- zinc-blende GaP (F-43m), Si on Ga's site next to a vacancy of P, charge 0: DFT-r2SCAN (remark: the vacancy's electrons may be shared out unevenly) Bader charge of P (mean over 4 atoms 4.0 Å from the defect's centre) -0.79 e, Bader charge of P (one atom 4.8 Å from the defect's centre) -0.79 e, Bader charge of Ga (one atom 4.9 Å from the defect's centre) 0.79 e, Bader charge of Ga (one atom 5.6 Å from the defect's centre) 0.79 e
- HfSiO4 (No. 141), P_Si-V_Si pair, charge -3, atom: P with 4 O at 1.53 to 1.54 Å, part of the defect: DFT-r2SCAN Bader charge of P (ground state) 3.75 e